* CoIn2IO8 in Cmmm: r2SCAN splitting between the top valence band and the next same-spin band 0.38 eV